Calculated properties

crystal & space group & system & theory & remark & result \\
\hline
W dopant at the coincidence-site-lattice interface between Ir(111) and two stacked graphene sheets & - & one solute atom per 0.83 nm², matched at 13:16 surface cells, rotated by 13.9°, graphene strained by -0.5% and -0.5% & RPBE+D4 & the same calculation in r2SCAN missed its lab check; an idealized interface, with no sites tried inside the graphene & Rice-Wang strengthening energy per solute atom (positive = strengthening, negative = embrittling), solute remaining on the Ir surface 0.03 eV \\
indium zinc oxide (amorphous, 2 In per 1 Zn) & - & O atom (bonded to 4 In; 3.70 Å from the defect) at an O vacancy holding one H (charge +1; as H on metal; the missing O was bonded to 3 In and 1 Zn; nearest metals In at 2.3 Å, In at 2.4 Å, In at 2.4 Å, Zn at 2.7 Å and In at 2.9 Å) & HSE06 on r2SCAN geometries & such values missed their lab check; a learned potential made the glass; the structure isn't a minimum in HSE06; includes a lasting rearrangement of the glass & ¹⁷O quadrupole coupling constant (C_Q) 2.01 MHz \\
the reaction Ru(acac)2(CO)2* → Ru(CH3C(O)CHC(CH2)O)(acac)(CO)2* + H* on Ru(10-15) precovered with 5.9 O per nm² & - & 1.69 nm² cell, acac: acetylacetonate & optB88-vdW//rev-vdW-DF2 & the same calculation in rev-vdW-DF2 missed its lab check on clean surfaces' barriers; the layer rearranges into a higher form than its reference, and a lower one may exist; the search may have missed a lower arrangement of the layer; it binds differently on the clean surface & ΔΔE_TS (covered − clean, each vs. gas phase) 1.92 eV \\
zinc-blende AlP & F-43m & La on Al's site, neutral & PBEsol (partly with r2SCAN force constants) + T-matrix and Boltzmann transport & the same calculation in r2SCAN missed its lab check; from a small supercell, whose images affect the defect strongly & lattice heat conductivity for 1 × 10¹⁷ defects per cubic centimetre at room temperature 82.2 W m-1 K-1; κ_L at room temperature with 1 × 10¹⁸ defects/cm³ 79.4 W m-1 K-1; lattice thermal conductivity (LTC) with 1 × 10^19 defects/cm^3 at room temperature 64.9 W m-1 K-1; 300 K lattice thermal conductivity at a defect density of 1E20 cm-3 31.5 W m-1 K-1; κ_L at room temperature with 1 × 10²¹ defects/cm³ 8.78 W m-1 K-1 \\
the reaction Mo(N(CH3)2)4* → Mo(N(CH3)2)3* + N(CH3)2* on Mo/Si-terminated tetragonal MoSi2(110) & - & - & harmonic transition-state theory on optB88-vdW//rev-vdW-DF2 & the same calculation in rev-vdW-DF2 missed its lab check on barriers & 200 °C forward rate constant, log10(k/s⁻¹) 4.6; 300 °C forward rate constant, log10(k/s⁻¹) 6.5; 400 °C forward rate constant, log10(k/s⁻¹) 7.8; log₁₀(k_−1/s⁻¹), reverse step, per site with θ = 1 for each reacting adsorbate, T = 300 °C -2.2; log10 of the fraction of gas-phase collisions with the surface that lead to reaction at 300 °C 0.0 \\
Ir(111), with a quarter layer of O in fcc hollows (2×2) & - & surface Ir atom (bonded to 9 Ir, and to N of the adsorbate; 1.1 Å below the adsorbate-free surface's top heavy atom) beside reacted Co(CO)3(NO) (split into C2CoNO3 (on Ir) and CO (on Ir and O)), coverage 0.98 per nm² & r2SCAN on r2SCAN+rVV10 geometries & other products may be lower & Bader charge on Ir in the ground state 0.12 e; QTAIM charge of Ir in the presence of the core hole, including the hole's charge -0.04 e \\
Ge₄Se₃S & P1̄ & germanium-site gallium (Ga_{Ge}), ordered alloy, Wyckoff position 2i with 1 S and 2 Se neighbors at an average distance of 2.53 Å & HSE06 hybrid DFT & not checked against measurements & most positive stable charge state 1 e; lowest stable charge state q -1 e \\
cubic Y₂O₃ & - & oxygen self-interstitial neighboring an oxygen self-interstitial (Oᵢ–Oᵢ), charge +1, spin 1/2, about C1 symmetry, nucleus: O with 4 Y at 2.21 to 2.33 Å, 2.88 Å from the atom with the most spin & HSE06 hybrid DFT & - & p-orbital spin population in the atom's PAW sphere 0.017 electrons \\
adsorbate-free TiN(100) & - & reaction TiCl3* → TiCl2* + Cl* (further dissociation; following TiCl4 → TiCl3* + Cl*; the grafted Ti is bonded to one N of the surface), surface supercell of 1.16 nm² & rev-vdW-DF2//r2SCAN+rVV10 & not checked against measurements & reaction energy ΔE 0.91 eV; ΔE_rxn, product at the best site found 0.72 eV \\
indium gallium oxide (amorphous, 1 In per 5 Ga) & - & O atom (bonded to 2 In and 2 Ga; 3.89 Å from the defect) at interstitial H (charge +1; as a hydroxyl; nearest metals Ga at 2.3 Å, Ga at 2.5 Å, In at 2.8 Å, Ga at 2.8 Å and In at 3.3 Å) & r2SCAN meta-GGA & not checked against measurements; a learned potential made the glass; includes a lasting rearrangement of the glass; without the cell's charged background, about 0.2 eV higher per unit of positive charge; with the core hole its sign may differ & initial-state oxygen 1s core-electron binding energy minus its mean value in the film without defects 0.39 eV; initial-state chemical shift of the O 1s XPS binding energy from the same atom's defect-free value 0.41 eV \\
4H-SiC & P6₃mc & silicon-site aluminum neighboring a silicon-on-carbon antisite defect (Al_{Si}–Si_{C}), 4H polytype, charge 0, spin 1/2, on the quasi-cubic site of C and the quasi-cubic site of Si, about C3v symmetry, nucleus: Si with 3 Si at 2.16 to 2.17 Å and 1 Al at 2.36 Å, part of the defect and with the most spin & HSE06 hybrid DFT & the isotropic part lacks core polarization & ²⁹Si principal hyperfine coupling constant (smallest in magnitude) -73.0 MHz; intermediate-magnitude principal value of the ²⁹Si hyperfine tensor -73.0 MHz; largest-magnitude principal value of the ²⁹Si hyperfine tensor -260 MHz \\
amorphous In-Ga-Zn oxide (In:Ga:Zn = 2:3:1) & - & O atom (neighbours Ga at 1.84 Å (which has 4 O), Ga at 1.86 Å (5 O), Zn at 1.92 Å (5 O)), defect-free, quenched sample 2, 1 eV broadening, energy scale calibrated to ZnO's measured peak & r2SCAN with half a core hole & not checked against measurements; a learned potential made the glass & cross section at the 1st of 2 maxima in the O K-edge NEXAFS spectrum 0.91 Mb; O K-edge absorption cross section at the 2nd of 2 peaks 1.31 Mb \\
intermediate species in the vapor-phase reaction between IrCl(CO)₃ and SiHCl₃ that yields Ir(SiCl₃)(CO)₃ and HCl & - & on the singlet surface, with no reacting bonds present except the existing Ir–Cl and the new Ir–Si & ωB97X-D3(BJ) & - & entropy minus the summed entropies of the isolated reactants, all at 1 bar and 298 K -172.6 J/(mol K); iridium–hydrogen interatomic distance for the additional bond joining the reactants 1.61 Å; Mayer bond order of the extra iridium–hydrogen bond connecting the two reactant fragments 0.78; chlorine–silicon interatomic distance for the additional bond joining the reactants 4.76 Å; Mayer bond order of the extra chlorine–silicon bond connecting the two reactant fragments 0.13; sum of Hirshfeld charges on the atoms of the first reactant 0.18 e \\
single W adatom on Mo(110) with Mn in a quarter of its top layer & - & - & RPBE & not checked against measurements; the added element's arrangement is assumed & hopping diffusion barrier E_hop along the lowest-barrier direction 0.893 eV; E_a (exchange mechanism, adatom with surface atom) 1.723 eV \\
Co substituting for Ti at the coincidence interface of C54 TiSi2(001) with two sheets of graphene & - & one solute atom per 0.59 nm², matched at 1:4 surface cells, rotated by 0.1°, graphene strained by -2.8% and -3.4%, with a the shortest axis and c the longest & r2SCAN+rVV10 & the same calculation in r2SCAN missed its lab check; an idealized interface, with no sites tried inside the graphene; the fracture surfaces are metastable & change in Griffith work of interfacial separation per solute atom (Rice-Wang, negative if embrittling), solute on the TiSi₂ fracture surface -0.49 eV; solute-induced change in the work of separation per unit area, with the solute left on the TiSi₂ fracture surface -0.13 J m⁻² \\
RuSi & Pm3̄m & sodium at an interstitial site (Naᵢ) & PBEsol on r2SCAN geometries & not checked against measurements; it pushes an atom of Si off its site & dissolution energy of Na, referenced to bulk Na 7.83 eV \\
interstitial H in amorphous In-Si oxide (In:Si = 14:1) & - & 152-atom sample no. 3 & DD-PBE0 & a learned potential made the glass; not checked against measurements & thermodynamic transition level (+1/-1) below E_C (most favorable site per charge state, only hydride configurations at q = -1) -0.79 eV; E_C − ε(+1/-1) with each charge state at its lowest-energy site -0.63 eV \\
indium zinc oxide (amorphous, 5 In per 1 Zn) & - & In atom (with a share of the trapped electrons; neighbours O at 2.13, 2.19 and 2.36 Å; nearest metal Zn at 2.66 Å; 3.1 Å from the defect) at interstitial H (charge -1; as a hydroxyl; nearest metals Zn at 2.3 Å, Zn at 2.6 Å, In at 2.7 Å, In at 2.7 Å and In at 3.0 Å) & r2SCAN meta-GGA & not checked against measurements; a learned potential made the glass; it may ionize in a larger cell; metals trap two of the electrons, and in HSE06 such forms are almost never as stable as charge +1; includes a lasting rearrangement of the glass; without the cell's charged background, about 0.2 eV higher per unit of positive charge; with the core hole its sign may differ & initial-state indium 1s core-electron binding energy minus its mean value in the film without defects 0.42 eV; initial-state chemical shift of the In 1s XPS binding energy from the same atom's defect-free value 0.08 eV \\
In-Ga-Zn oxide (amorphous, 4:1:1 metal atomic ratio) & - & O atom (bonded to 4 In; to 3 In without the defect; 3.75 Å from the defect) at interstitial H (charge +1; as a hydroxyl; nearest metals Ga at 2.7 Å, Ga at 2.7 Å, In at 2.8 Å, In at 2.8 Å and In at 3.0 Å) & HSE06 on r2SCAN geometries & such values missed their lab check; a learned potential made the glass; the sign means little, as η is near 1 & ¹⁷O quadrupole coupling constant (C_Q) -2.06 MHz \\
Ge on Si's site near the interface of HfO2/SiO2 on Si(001) & - & 0.7 Å into the amorphous SiO2 from interface 2, the first interface of SiO2 with HfO2, at a site bonded to 4 O & HSE06 hybrid DFT & one site in one model; a metastable level; includes a wider rearrangement of the stack; not converged with the cell's size; this method missed its lab check & thermodynamic transition level ε(0/-1) relative to the Si valence band maximum 0.72 eV; E_C − E_t (0/-1, Si) 0.41 eV; thermodynamic transition level ε(0/-1) relative to the valence band maximum of amorphous SiO₂ 4.27 eV; CTL (0/-1) depth below the a-SiO₂ CBM 3.20 eV; thermodynamic transition level ε(0/-1) relative to the valence band maximum of amorphous HfO₂ 3.92 eV; CTL (0/-1) depth below the a-HfO₂ CBM 1.64 eV \\
amorphous InGaZnO₄ generated with a cooling rate of 3 K/ps & - & H atom (neighbours Zn at 1.74 Å (which has 3 O), In at 1.88 Å (4 O); nearest O at 2.88 and 2.92 Å) at an O vacancy holding one H (charge +1; as H on metal; the missing O was bonded to 1 In, 1 Ga and 1 Zn; nearest metals Zn at 1.8 Å, In at 2.0 Å, Ga at 2.5 Å, Ga at 3.3 Å and In at 3.7 Å) & r2SCAN meta-GGA & such values missed their lab check, which had only other elements; a learned potential made the glass & ²H quadrupolar coupling constant (C_Q) 0.073 MHz; electric field gradient asymmetry parameter 0.01 \\
wurtzite AlN & - & aluminum-site lithium neighboring a nitrogen vacancy defect (Li_{Al}–Vac_{N}), charge -2, spin 1/2, about Cs symmetry, nucleus: Al with 3 N at 1.92 to 1.96 Å, 2.99 Å from the atom with the most spin, mean of 2 alike & r2SCAN on HSE06 geometries & - & local spin population from Voronoi analysis 0.150 electrons \\
gaseous ZnEt(NMe2) & - & name: (dimethylamido)(ethyl)zinc & binary-encounter-Bethe (BEB) theory on G0W0 levels//ωB97X-D3(BJ) & not checked against measurements & ionization rate constant K_iz for Maxwellian electrons at T_e = 2 eV 6.7e-16 m³/s; ionization rate constant K_iz for Maxwellian electrons at T_e = 3 eV 4.4e-15 m³/s; ionization rate constant K_iz for Maxwellian electrons at T_e = 5 eV 2.5e-14 m³/s; ionization rate constant K_iz for Maxwellian electrons at T_e = 10 eV 1.2e-13 m³/s \\
alpha-As₂Se₃ & - & arsenic-site gadolinium (Gd_{As}), 4e Wyckoff site, 3 Se neighbours, mean distance 2.42 Å & HSE06 hybrid DFT & this charge state isn't settled & nearest-neighbour distance d_NN of Gd (neighbour: Se), charge +2 2.82 Å; off-centre displacement of the Gd atom at charge +2 1.23 Å; nearest-neighbour distance d_NN of Gd (neighbour: Se), charge 0 2.78 Å; off-centre displacement of the Gd atom at charge 0 0.77 Å; nearest-neighbour distance d_NN of Gd (neighbour: Se), charge -2 2.83 Å; off-centre displacement of the Gd atom at charge -2 0.76 Å \\
the transition state of the gas-phase protolysis SiH(N(CH3)2)3 + HBr → SiBr(N(CH3)2)3 + H2 & - & singlet path & ωB97X-D3(BJ) & - & H–H bond-forming distance 0.81 Å; Mayer BO (H-H, forming) 0.65 \\
ZrSiO₄ & I4₁/amd & gold diffusing interstitially, path: the lowest for long-range travel along one line, charge -1 & DFT (PBEsol) & a rival form or path lies close; not checked against measurements & ΔV_m (> 0 if the migration barrier rises under compression) 0.7 Å^3; slope of migration energy vs. tensile biaxial strain in the (001) plane -49 meV/%; minimum strain derivative of the migration barrier over orientations, uniaxial stress along [100] (tensile strain positive) -43 meV/%; max. dE_m/dε over orientations (uniaxial stress ∥ [100], tensile ε > 0) -3 meV/% \\
an extra Sc atom in porous organosilicate glass (SiCOH) with two methyl groups to three Si & - & charge +2, Fermi level at mid-gap, mean over cells' lowest sites & HSE06 on r2SCAN geometries & not checked against measurements; the glass is a bond-switching model & solution energy with a gas-phase Sc atom as reference -3.31 eV \\
aqueous-phase [WF₂(OH)₂(H₂O)₂] & - & six-coordinate distorted octahedral, triplet & B3LYP-D4/C-PCM with no outer waters & - & O-H bond distance (most positive H) 0.973 Å; zero-point energy 210.6 kJ mol⁻¹; co-ordination number of the tungsten centre 6 \\
monoclinic Ga₂O₃ & - & gallium-site iron neighboring lithium at an interstitial site (Fe_{Ga}–Liᵢ), most stable geometry for each charge state & HSE06 hybrid DFT & the supercell may bias an open shell's anisotropy; not checked against measurements & algebraically smallest eigenvalue of P_ij, the elastic dipole tensor, in the 0 charge state (positive if the crystal expands) 5.0 eV; median of the three elastic dipole tensor eigenvalues for the defect with charge 0 (positive when the crystal tends to expand) 10.0 eV; largest eigenvalue of the defect force-dipole tensor at charge 0 (positive when the defect expands the lattice) 15.1 eV \\
sapphire (Al₂O₃) & - & fluorine at an interstitial site (Fᵢ), defect charge of +1 & DFT (PBEsol) & - & on-site IFC of F (softest axis) 4.8 eV/Å²; middle eigenvalue of the on-site force-constant matrix of F 10.5 eV/Å²; largest eigenvalue of the on-site force-constant matrix of F 18.5 eV/Å² \\
indium zinc oxide (amorphous, 1 In per 5 Zn) & - & Zn atom (neighbours O at 1.88, 2.03 and 2.20 Å; H at 1.56 Å; nearest metal Zn at 2.59 Å; 1.56 Å from the defect) at an O vacancy holding one H (charge -1; as H on metal; the missing O was bonded to 1 In and 3 Zn; nearest metals Zn at 1.6 Å, Zn at 1.9 Å, In at 2.1 Å, Zn at 2.5 Å and Zn at 3.1 Å) & r2SCAN meta-GGA & such values missed their lab check; a learned potential made the glass; it may ionize in a larger cell; metals trap two of the electrons, and in HSE06 such forms are almost never as stable as charge +1; the sign means little, as η is near 1 & C_Q(⁶⁷Zn) 36.0 MHz; electric field gradient asymmetry parameter 0.99 \\
C in the core of the Σ5 (001) CSL twist boundary in bcc W & - & interstitial dopant, areal concentration 1.0×10¹⁸ m⁻² & r2SCAN meta-GGA & - & shortest C–W interatomic distance 2.16 Å; net Bader charge of the C solute atom -1.63 e; normal expansion relative to the clean grain boundary 0.02 Å \\